DFT results

formula; space group; theory; volume [Å³/atom]
Mg2BaO3; Cmc21, no. 36; HSE06; 15.1